Calculated properties

When SrNiPdSi [P-6m2] is calculated with SCAN (remark: doubtful: it includes the strain energy of another functional's geometry), the formation enthalpy is -0.61 eV per atom.